Compound	Space group	Case	Functional	Smallest vertical energy difference, up to 5 eV, between the electron band and the next band near the conduction band edge in HSE06 [eV]
rock-salt PbTe	Fm-3m	-	HSE	1.33
ordered Ba₃Sb₀.₅P₁.₅	I4̄2d, tetragonal	carriers: electrons	HSE	0.34
Zn2SiO4	Pbca	-	HSE	1.57
AlN	-	-	HSE	2.51
orthorhombic ZnSnN₂	Pna2₁, orthorhombic	carriers: electrons	HSE	2.73
ordered MgTe₀.₅Se₀.₅	R3m, rhombohedral	-	HSE	1.81